[PBE0-D3(BJ) on r²SCAN+rVV10 geometries] Si3N4 (amorphous), one Kr atom, at one cell's lowest site, centred 2.53 Å from the nearest atom of the undisturbed glass, closest contact Kr to N 2.70 Å (remark: not checked against measurements; a learned potential made the glass): incorporation energy relative to the isolated gas species (negative if bound) = 1.61 eV
[LC-ωPBE] dangling bond of Si3≡Si• type near the Si(001)/Al2O3 interface, 0.5 Å into the Si from interface 2, the lower (001) face of Si against Al2O3, total charge 0, reaction: Si• + HF → Si-F + H (remark: one path at one site in one model; the released atom ends up bonded, not free; an end point may not be fully relaxed; the path dips below its end; the products have a lower arrangement; not checked against measurements): E_FS − E(DB⁰) − E(HF, gas) = -0.35 eV
[HSE06 ΔSCF on r²SCAN+rVV10 geometries] hydroxylated α-Al2O3(0001), with 15.3 bridging OH per nm², C atom (in C13H17HfO; bonded to H, 2 C and Hf; C-C 1.45 to 1.46 Å, C-Hf 2.49 Å) of the adsorbed product of the step O-H* + Hf(MeCp)2Me(OMe) → O-Hf(MeCp)2(OMe)* + CH4, coverage 0.73 per nm² (remark: its lab check passed, but had no case like this; the product may have lower forms): C 1s BE (vs. E_vac of the adsorbate-free surface, one-point calibration to experiment) = 286.99 eV
[r²SCAN+rVV10] freestanding (101)-oriented HfO2 thin film 8 cation layers thick, cut from the ferroelectric orthorhombic Pca2_1 phase, polar axis c, with 1 H2O taken up on each face per 36 Å² cell (remark: not checked against measurements; it may have no barrier to the lower form; only metastable): interplanar spacing of cation planes 7 and 8, indexed from the surface the polarization points toward = 1.687 angstrom
[r²SCAN ΔSCF on r²SCAN+rVV10 geometries] adsorbate-free Ir(111), Zn atom (bonded to 3 Ir of the surface) of the adsorbed product of the step ZnEt* → Zn* + Et* (earlier: ZnEt2 dissociates at its bond to Et), coverage 0.98 per nm² (remark: not checked against measurements; the product may have lower forms): core-level Zn 2p3/2 binding-energy shift (relative to Zn bonded to 2 C in gaseous ZnEt2, after adding the adsorbate-free surface's work function) = -1.80 eV, initial-state part of the Zn 2p3/2 shift (relative to Zn bonded to 2 C in gaseous ZnEt2, after adding the adsorbate-free surface's work function) = 1.42 eV, final-state (screening) part of the Zn 2p3/2 shift (relative to Zn bonded to 2 C in gaseous ZnEt2, after adding the adsorbate-free surface's work function) = -3.22 eV
[r²SCAN+rVV10] imidazole adsorbed on dried amorphous SiO2, with strained, exposed Si and 1.4 free OH per nm², coverage 0.69 per nm², intact (remark: one small patch, and a learned potential made the glass; the surface is metastable, as it has a lower form): shortest adsorbate–surface N–Si distance = 1.87 angstrom, maximum change in C–N bond length upon adsorption = -0.023 angstrom, largest adsorption-induced change in C-C bond length = -0.010 angstrom
[DFT-HSE06] MgO (Fm-3m), interstitial Ag (remark: a lower state may be missing; less sure for a partly filled d or f shell; the host's gap may be too narrow; this method missed its lab check): (+2/+1) level relative to the valence band maximum = 0.85 eV, (+2/+1) level's depth below the conduction band minimum = 5.68 eV, (+1/0) level relative to the valence band maximum = 5.65 eV, donor ionization energy (+1/0) = 0.89 eV, acceptor ionization energy (0/−1) = 6.29 eV, (0/−1) level's depth below the conduction band minimum = 0.25 eV
[r²SCAN+rVV10] otherwise H-terminated Si(001)-2×1, gain peak (mostly the antisymmetric Si-H stretch of SiH3 bonded to Ge) in the infrared difference spectrum (after less before, reacting groups only, field normal to the surface, 20 cm-1 line width) of the step Si2H6(g) → SiH3* + SiH3* (at neighbouring atoms of two dimers in one row (bare Ge and bare Ge)), 2.4 nm² cell (remark: the product may have lower forms): harmonic frequency = 2218 cm-1
[r²SCAN-D4//ωB97X-D3(BJ)] vapor-phase reaction of the amidinate Rh(Me-amd)(CO) with NH3 yielding RhH(Me-amd)(NH2)(CO), Me-amd: N,N'-dimethylacetamidinate (remark: the same calculation in ωB97M-V missed its lab check on transition metals' reaction enthalpies; a species has a lower, rearranged form): enthalpy change of the reaction at 298 K = -60.4 kJ/mol
[DD-PBE0 on HSE06 geometries] hexagonal lanthanum(III) oxide, missing La atom (V_La), charge -2, spin 1/2, about Cs symmetry (remark: this charge is never the stable one; the state is in doubt): summed spin population Σρ(La) = -0.01 electrons, summed spin population Σρ(O) = 1.01 electrons
[DFT-HSE06] a Si vacancy near the interface of Si4O5N2 on Si(001), 5.0 Å into the Si from interface 2, at a site bonded to 4 Si (remark: one site in one model; the carrier is trapped on other atoms nearby): net spin moment, q = -2 = 0.00 μ_B, nearest Si–Si spacing across the vacancy for q = -2 = 2.40 angstrom
[LAK on r²SCAN geometries] InGaZnO4 in a low-density amorphous state at 5.24 g/cm³, O atom (bonded to 2 In and 2 Zn at 1.92 to 2.23 Å), defect-free, quenched sample 5 (remark: such values missed their lab check; a learned potential made the glass): ¹⁷O quadrupolar coupling constant C_Q = 1.59 MHz
[DFT-r2SCAN] amorphous mixed oxide of indium, gallium and zinc in the atomic proportions 10:1:1, O atom (bonded to 3 In; 3.31 Å from the defect) at an O vacancy (charge +2; the missing O was bonded to 4 In; nearest metals In at 2.2 Å, In at 2.5 Å, In at 2.6 Å, In at 2.6 Å and In at 3.7 Å) (remark: such values missed their lab check; a learned potential made the glass): ¹⁷O quadrupolar coupling constant C_Q = 5.44 MHz, η (EFG) = 0.60
[DFT-r2SCAN] In-Zn-O in the amorphous phase (In:Zn at. ratio 2:1), In atom (with a share of the trapped electrons; neighbours O at 2.05, 2.18, 2.19 and 2.30 Å; nearest metal In at 2.83 Å; 2.03 Å from the defect) at an O vacancy (charge 0; the missing O was bonded to 3 In; nearest metals In at 1.6 Å, In at 2.0 Å, In at 2.3 Å, In at 3.6 Å and In at 3.6 Å) (remark: not checked against measurements; a learned potential made the glass; it may ionize in a larger cell; with the core hole its sign may differ): In 1s binding energy shift in the initial-state approximation, relative to the In mean in the pristine film = 0.31 eV, change in the atom's initial-state In 1s binding energy on introducing the defect = 0.44 eV
[DFT-r2SCAN] interstitial H near the a-ZrO2/a-Al2O3 interface, 0.6 Å into the amorphous Al2O3 from interface 1, bonded to 1 O at charge +1, bonded to 1 Al + 1 Zr at charge -1, Fermi level at the VBM of amorphous ZrO2, against H2 molecules (remark: one site in one model; the H stays a proton, with its electrons on the stack's own atoms; not checked against measurements): E_f (q = 0) = 1.43 eV
[PBE0-D3(BJ)//ωB97X-D3(BJ)] gas-phase dissociative ionization e⁻ + TaCl4(NEt2) → TaCl4 + NEt2⁺ (rearranged) + 2 e⁻ (remark: not checked against measurements): thermochemical reaction threshold ΔE(0 K) = 8.39 eV